Calculated properties

crystal & system & functional & shortest adsorbate–surface N–Ru distance [Å] \\
\hline
NH2 adsorbed on bare Ru(10-10) & coverage 1.09 per nm², intact & RPBE & 2.12 \\